Computed values

PBE+D3(BJ) run on monoclinic ordered Si₀.₅Ge₂.₅N₄ (Pm, no. 6), +0.8% biaxial strain in the (001) plane finished: calculated smallest direct gap = 2.499 eV
DFT (PBE) run on monoclinic Al₃GaZn₆O₁₂ (Cm, no. 8), -2% uniaxial strain along [001] finished: calculated smallest direct gap = 1.436 eV